Simulation summary

Formula; Symmetry; System; Functional; Density of states within about 0.4 eV of the Fermi level [states/eV per atom]
MoNbN2; Pmm2, No. 25; C-for-N substitution (next to 2 Mo and 4 Nb), 25% C; DFT-PBE; 0.257